DFT results

crystal  symmetry  functional  electron effective mass [m_0]
MgHgZnTe3  Imm2  vdW-DF-C09  0.07
Mg₄CdZnS₆  P2/m  r2SCAN meta-GGA  0.33